DFT results

DFT-r2SCAN gives hexagonal Zn2Ni3Sr (#191) a width of the energy range where the principal components of Re ε differ in sign of 0.00 eV and a ⟨ε2^inter⟩ (800–2500 nm) of 33.